Simulation summary

CaLaY2Te4 (Cmmm) was studied in TM, where its average DOS within approximately ±0.4 eV of the Fermi level equals 0.531 states/eV per atom and its total energy with respect to the P2/m-ordered phase equals 18.65 meV/atom.
Within r2SCAN meta-GGA, Au8In2Bi (P-1, No. 2) ((100) biaxial strain, ε∥ = +1.6%, ε⊥ = 0) is found to have an average DOS within approximately ±0.4 eV of the Fermi level of 0.314 states/eV per atom.